- Sn2Ge3Si3 (space group P1, No. 1), bismuth substitutional on tin (next to 3 Si and 1 Sn), 1 of 8 replaced: DFT (PBE) a 4.178 Å, cell length b 7.216 Å, lattice parameter c 7.226 Å, average distance from the impurity site to the 4 nearest atoms 2.756 Å, relative change in mean atomic volume 1.346 %
- SnSi5C6 (space group P3m1): GFN1-xTB (tight binding) computed max. energy gap near E_F 1.843 eV, computed HOMO-LUMO gap 1.843 eV
- orthorhombic Ca2Ge: DFT (r2SCAN) ΔE_f -0.72 eV per atom
- Ruddlesden-Popper Sr2FeO4, (001) facet, film thickness 6.2 Å: DFT (PBE) work function Φ 2.48 eV
- BiSb3Te6, sheet: DFT (r2SCAN) conduction band minimum below the vacuum level 3.84 eV
- rock-salt SnTe (space group Fm-3m), (001) surface, 6.3 Å film: DFT (PBEsol) conduction band minimum below the vacuum level 3.41 eV [expt.: SnTe (cubic, Fm-3m): electron affinity 4.5 eV (298 K)]
- ZrN (space group P63/mmc, No. 194), neutral vacant zirconium site, 36-atom supercell, N-rich conditions: DFT (r2SCAN) formation energy E_f 0.33 eV
- HfNBr (space group Pmmn), neutral Br vacancy, 24-atom cell: PBE+D3(BJ) average outward relaxation of the first-neighbor shell around the defect 0.022 Å, maximum host-atom displacement Δr_max 0.107 Å
- Cu3N (space group Pm-3m), neutral F interstitial, 32-atom cell: DFT (r2SCAN) maximum host-atom displacement Δr_max 0.031 Å
- RuNiAl2 (space group P4/mmm, No. 123): SevenNet-l3i5 (machine-learned potential) ΔE_f -0.65 eV per atom
- ZnCd5S2Se4 (space group R3, No. 146): MACE-MPA-0 (machine-learned potential) Debye temperature from elastic constants 194.6 K
- CoCu2Al3 (space group P4/mmm), neutral Al vacancy (next to 6 Al and 8 Cu), 24-atom cell: DFT (r2SCAN) electronic DOS in a window of about ±0.4 eV centered on the Fermi energy 0.251 states/eV per atom, spin polarization P close to the Fermi level 7.68 %, total spin magnetic moment of the cell 2.563 μB, largest on-site spin moment 0.812 μB
- WN2 (space group P-6m2, No. 187), (11-20) facet, film thickness 5.8 Å: DFT (PBEsol) specific surface energy 3.70 J/m2
- Sn9Pb3O16 (space group C222, No. 21): DFT (PBE) (remark: doubtful: it includes the strain energy of another functional's geometry) ΔE_f -1.07 eV per atom
- LaCoSi, (100) slab, ca. 8 Å thick, in the ordered crystal's own setting, outermost Si sites occupied by Ga: DFT (r2SCAN) electronic DOS in a window of about ±0.2 eV centered on the Fermi energy 0.772 states/eV per atom
- Ru2Al3 (space group I4/mmm, No. 139), gallium substitutional on aluminum (next to 9 Al and 5 Ru), 1 of 27 replaced: DFT (r2SCAN) a 3.076 Å, lattice parameter c 14.29 Å, average distance from the impurity site to the 14 nearest atoms 2.774 Å, relative change in mean atomic volume 0.027 %
- CdZnNCl (space group R3m), (11-20) surface, 5.2 Å film: DFT (PBEsol) conduction band minimum below the vacuum level 4.06 eV
- thiospinel FeSc2S4: DFT (PBE) largest on-site spin moment 3.185 μB
- Zr2Sn2S7Se (space group Cm), As substituting for S (site 5 of 5), 1 in 14: r2SCANh (remark: doubtful: the step to a band edge, which was taken from another method's bands, may not hold here) computed max. energy gap near E_F 0.310 eV, computed HOMO-LUMO gap 0.310 eV
- CdZnO2 (space group P-4m2, No. 115): DFT (PBE) volume per atom 14.4 Å3/atom
- Mg2CdZnO4 (space group R3m): PBE+D3(BJ) m_e* 0.23 m₀
- Hf2CH (space group R-3m, No. 166), (11-20) facet, film thickness 6.5 Å: DFT (PBEsol) film thickness (nucleus to nucleus) 4.890 Å, shortest interatomic distance d_min 2.106 Å
- NiCu2Li (space group P4/mmm, No. 123): r2SCAN+rVV10 electronic DOS in a window of about ±0.4 eV centered on the Fermi energy 0.455 states/eV per atom
- Ge5SSe2Te2 (space group Cm, No. 8), (010) facet, film thickness 8.0 Å: revTPSS ionization potential (IP) 4.74 eV
- Pb3Sn2S5 (space group C2/m, No. 12), neutral sulfur self-interstitial, supercell of 30 atoms: DFT-LDA computed max. energy gap near E_F 0.329 eV, computed HOMO-LUMO gap 0.329 eV
- Rb2SnF6 (space group P-3m1, No. 164), (10-10) facet, film thickness 10.7 Å: DFT-LDA conduction band minimum below the vacuum level 2.50 eV
- In3GaN4 (space group Cm), (010) surface, 8.7 Å film: DFT (PBE) conduction band minimum below the vacuum level 4.86 eV
- alpha-Ti (space group P63/mmc, No. 194), (11-20) facet, film thickness 7.3 Å: DFT (PBE) work function Φ 3.20 eV [expt.: Ti (P63/mmc): work function 4.33 eV (clean surface in vacuum)]
- TaNiSi (space group F-43m), (110) surface, 6.0 Å film: PET-OMat-S (machine-learned potential) specific surface energy 1.84 J/m2
- MgZn5O6 (space group Cm, No. 8), silver substitutional on zinc (site 5 of 5), 1 of 15 replaced: revPBE+D3(BJ) (remark: doubtful: it includes the strain energy of another functional's geometry) substitutional energy 4.11 eV
- Pb4SSe2Te (space group C2/m, No. 12): DFT (PBE) (remark: doubtful) m_e* 0.12 m₀
- GaP (space group I-4m2, No. 119), zinc substitutional on gallium, (001)-oriented, in-plane biaxial strain of +2.4%, 1 of 16 sites doped: DFT (PBEsol) a 3.936 Å, lattice parameter c 5.300 Å, average distance from the impurity site to the 4 nearest atoms 2.358 Å, relative change in mean atomic volume -0.319 %